[DFT-LDA] Ni4K2Te3Se (Amm2) (remark: doubtful: it includes the strain energy of another functional's geometry): ΔH_mix relative to KNi2Te2 (I4/mmm) and KNi2Se2 (I4/mmm) = 2.261 meV atom⁻¹